{"formula": "Sc8As3Se4", "sg": "C2/m", "case": "S substituting for Se (site 1 of 3), 12.5% S", "xc": "HSE06 hybrid DFT", "DOS near E_F (about ±0.4 eV) [states/eV per atom]": 0.359}
{"formula": "iron silicide Fe2Si", "sg": "No. 164", "case": "Cu_Fe center (next to 3 Fe and 5 Si), 1 in 24", "xc": "r2SCAN meta-GGA", "remark": "doubtful", "DOS near E_F (about ±0.4 eV) [states/eV per atom]": 0.465, "spin polarization P close to the Fermi level [%]": 23.85, "total magnetization of the cell [Bohr magnetons]": 24.3, "maximum site-projected spin moment [Bohr magnetons]": 2.795}
{"formula": "Ca3Pd9B2Ge", "sg": "No. 164", "case": "Ga_B center, 1 in 4", "xc": "DFT (PBEsol)", "DOS near E_F (about ±0.4 eV) [states/eV per atom]": 0.320}
{"formula": "InGa2N2As", "sg": "P3m1", "case": "neutral Ga vacancy (next to 1 N), 24-atom cell", "xc": "HSE06 hybrid DFT", "DOS near E_F (about ±0.4 eV) [states/eV per atom]": 0.124}
{"formula": "MnPt12In3", "sg": "P4/mmm", "xc": "DFT (PBEsol)", "DOS near E_F (about ±0.4 eV) [states/eV per atom]": 0.702, "spin polarization P close to the Fermi level [%]": 14.42, "maximum site-projected spin moment [Bohr magnetons]": 3.668}
{"formula": "Mg12PtIn3", "sg": "P4/mmm", "xc": "DFT (PBEsol)", "DOS near E_F (about ±0.4 eV) [states/eV per atom]": 0.419}
{"formula": "delta-WN", "sg": "P-6m2", "case": "Ti substituting for W, 1 in 18", "xc": "HSE06 hybrid DFT", "DOS near E_F (about ±0.4 eV) [states/eV per atom]": 0.407}
{"formula": "intermetallic Sc2Co3Al", "sg": "No. 166", "case": "Si_Al center, 1 in 4", "xc": "BLYP", "DOS near E_F (about ±0.4 eV) [states/eV per atom]": 1.133}